[DFT (PBE)] Co3 Ru1 Si8 (space group C2/m, No. 12) (remark: doubtful: it includes the strain energy of another functional's geometry): energy of formation = -0.39 eV per atom
[DFT (PBEsol)] Al6 Co1 Ni1 Ru1 (space group P-3m1, No. 164), P-3m1-type order, 33% pairs of dissimilar atoms: energy of formation = -0.33 eV per atom